DFT results

| Formula | Case | Functional | Remark | Result |
|---|---|---|---|---|
| aqueous-phase scission of the silicon–oxygen bond in Si(OH)₃-OSiH₃ (a molecular model for SiO₂) by H₃PO₄ | 3 added explicit waters, c(etchant) = 1 mol/L, along the associative path | PBE0-D3(BJ)/SMD//B3LYP-D4 | this method missed its lab check | Gibbs free energy of the reactant complex relative to the separated reactants at 25 °C 7.2 kJ/mol |
| aqueous-phase reaction of H₂O₂ with the scandium silicate model cluster Sc(OH)₂(H₂O)–OSi(OH)₃ that breaks the Sc–O bond but preserves the O–O bond | plus 3 explicit H2O, etchant conc. 1 M, route beginning with attachment of the incoming group to the metal | ωB97M-V/C-PCM//B3LYP-D4 | this method missed its lab check; includes the metal's uptake of water; the metal may hold too few waters; forms with a further bridge, which can be much lower, were left out | Gibbs free energy of the reactant complex relative to the separated reactants at 25 °C -61.9 kJ/mol; ΔG_TS1 relative to the sum of the isolated reactants (Sc–O bond making, T = 25 °C) -27.1 kJ/mol; ΔG of the first intermediate (bond unbroken, new non-aqua ligand on the metal) vs. separated reactants at 25 °C -54.8 kJ/mol; ΔG(separated reactants → TS2) at 25 °C with 2 H transfers in TS2 -35.2 kJ/mol; Gibbs free energy of the second intermediate (bond intact, new non-water ligand on the metal) relative to the separated reactants at 25 °C -65.7 kJ/mol; G_rel of the 3rd TS (2 H transfers, T = 25 °C, separated reactants as reference) -36.6 kJ/mol |